Calculated properties

HSE06 predicts that tin(IV) sulfate (Sn(SO<sub>4</sub>)<sub>2</sub>) [No. 205] has a magnetization M of 0.00 μB per atom.
r2SCAN predicts that Ca<sub>2</sub>Se<sub>3</sub>O<sub>8</sub> [No. 2] has a magnetization M of 0.00 μB per atom.
vdW-DF-cx predicts that Ga<sub>2</sub>Se<sub>5</sub> [No. 12] has a magnetization M of 0.00 μB per atom.
r2SCAN predicts that GeSi<sub>3</sub>O [No. 143] has a magnetization M of 0.00 μB per atom.